{"formula": "Ca2CrSbO6", "sg": "C2/m, no. 12", "case": "parallel spin alignment", "xc": "PBEsol", "volume [Å³ per atom]": 11.5}
{"formula": "Hf2Sn", "sg": "I4/mmm, no. 139", "case": "+1.5% equibiaxial strain in (001)", "xc": "r2SCAN", "volume [Å³ per atom]": 22.1}
{"formula": "TaNb2MoC4", "sg": "P1, no. 1", "case": "ordered, space group Cm", "xc": "PET-MAD-S 1.6 (machine-learned potential)", "volume [Å³ per atom]": 11.1}
{"formula": "Au2InSb", "sg": "P21/m, no. 11", "case": "40% unlike-species pairs, P21/m ordering", "xc": "PET-OMat-S (machine-learned potential)", "volume [Å³ per atom]": 22.6}